{"formula": "Co2Pd2O7", "sg": "Fd-3m", "xc": "r2SCAN+U", "ε″ (interband, 0.5 eV)": 24, "ε″ (interband, 0.75 eV)": 15, "ε″ (interband, 1 eV)": 9.6, "ε″ (interband, 1.25 eV)": 7.0, "ε″ (interband, 1.5 eV)": 4.6, "ε″ (interband, 2 eV)": 3.6}
{"formula": "Pd3Bi2P (palladium bismuth phosphide)", "sg": "Cmcm, no. 63", "xc": "r²SCAN", "ε″ (interband, 0.5 eV)": 73, "ε″ (interband, 0.75 eV)": 48, "ε″ (interband, 1 eV)": 45, "ε″ (interband, 1.25 eV)": 39, "ε″ (interband, 1.5 eV)": 30, "ε″ (interband, 2 eV)": 24}
{"formula": "ordered MgGa0.5Al1.5", "sg": "R-3m, no. 166", "xc": "r²SCAN", "ε″ (interband, 0.5 eV)": 103, "ε″ (interband, 0.75 eV)": 74, "ε″ (interband, 1 eV)": 81, "ε″ (interband, 1.25 eV)": 56, "ε″ (interband, 1.5 eV)": 38, "ε″ (interband, 2 eV)": 30}
{"formula": "intermetallic Mg6RhIn", "sg": "R-3m, no. 166", "xc": "r²SCAN", "ε″ (interband, 0.5 eV)": 69, "ε″ (interband, 0.75 eV)": 38, "ε″ (interband, 1 eV)": 35, "ε″ (interband, 1.25 eV)": 33, "ε″ (interband, 1.5 eV)": 38, "ε″ (interband, 2 eV)": 22}
{"formula": "Mg4Rh2In3", "sg": "C2/m", "xc": "r²SCAN", "ε″ (interband, 0.5 eV)": 59, "ε″ (interband, 0.75 eV)": 41, "ε″ (interband, 1 eV)": 30, "ε″ (interband, 1.25 eV)": 23, "ε″ (interband, 1.5 eV)": 17, "ε″ (interband, 2 eV)": 14}
{"formula": "V4Fe3Ru", "sg": "P4/mmm", "xc": "r²SCAN", "ε″ (interband, 0.5 eV)": 84, "ε″ (interband, 0.75 eV)": 51, "ε″ (interband, 1 eV)": 36, "ε″ (interband, 1.25 eV)": 31, "ε″ (interband, 1.5 eV)": 27, "ε″ (interband, 2 eV)": 21}
{"formula": "HfRh4Zn2Ge (hafnium rhodium zinc germanide)", "sg": "P4/mmm, no. 123", "xc": "r²SCAN", "ε″ (interband, 3 eV)": 17, "ε″ (interband, 5 eV)": 11}
{"formula": "intermetallic CaLaSn", "sg": "I4/mmm, no. 139", "xc": "r²SCAN", "ε″ (interband, 3 eV)": 9.1, "ε″ (interband, 5 eV)": 6.1}
{"formula": "SrIrGa2", "sg": "Cmcm", "xc": "r²SCAN", "ε″ (interband, 3 eV)": 6.7, "ε″ (interband, 5 eV)": 5.3}
{"formula": "Mg3TiPd12", "sg": "P4/mmm", "xc": "r²SCAN", "ε″ (interband, 0.5 eV)": 108, "ε″ (interband, 0.75 eV)": 51, "ε″ (interband, 1 eV)": 25, "ε″ (interband, 1.25 eV)": 25, "ε″ (interband, 1.5 eV)": 29, "ε″ (interband, 2 eV)": 24}
{"formula": "Ca2ZrIr4Ga3", "sg": "P-4m2", "xc": "r²SCAN", "ε″ (interband, 0.5 eV)": 56, "ε″ (interband, 0.75 eV)": 28, "ε″ (interband, 1 eV)": 21, "ε″ (interband, 1.25 eV)": 21, "ε″ (interband, 1.5 eV)": 23, "ε″ (interband, 2 eV)": 19}
{"formula": "CaPb2As2 (calcium lead arsenide)", "sg": "R-3m, no. 166", "xc": "r2SCAN+rVV10", "ε″ (interband, 3 eV)": 26, "ε″ (interband, 5 eV)": 6.3}
{"formula": "intermetallic Ti2Pd3Pt3", "sg": "P63/mmc, no. 194", "xc": "r²SCAN", "ε″ (interband, 3 eV)": 30, "ε″ (interband, 5 eV)": 7.2}
{"formula": "Co4Ga", "sg": "I4/m", "xc": "r²SCAN", "ε″ (interband, 3 eV)": 10, "ε″ (interband, 5 eV)": 6.1}
{"formula": "intermetallic Mn2Ni9Zn", "sg": "P4/mmm, no. 123", "xc": "r²SCAN", "ε″ (interband, 3 eV)": 15, "ε″ (interband, 5 eV)": 6.5}
{"formula": "ScRu2SiC", "sg": "Cmcm", "xc": "r²SCAN", "ε″ (interband, 0.5 eV)": 63, "ε″ (interband, 0.75 eV)": 36, "ε″ (interband, 1 eV)": 30, "ε″ (interband, 1.25 eV)": 21, "ε″ (interband, 1.5 eV)": 22, "ε″ (interband, 2 eV)": 21}